Simulation summary

## InGaZnO4 with an amorphous structure, O atom (neighbours Ga at 1.82 Å (which has 4 O), Ga at 1.84 Å (4 O), Zn at 2.05 Å (6 O); 2.88 Å from the defect) at an O vacancy (charge 0; the missing O was bonded to 2 Ga and 1 Zn; nearest metals Ga at 1.1 Å, Zn at 2.1 Å, Ga at 2.8 Å, Ga at 3.0 Å and Ga at 3.2 Å)
r2SCAN with a full core hole results
remark: such values missed their lab check; a learned potential made the glass
O K-edge absorption onset shift relative to the same atom without the defect: -0.67 eV
ΔE_centroid (O K-edge XAS, relative to the same atom without the defect): -0.52 eV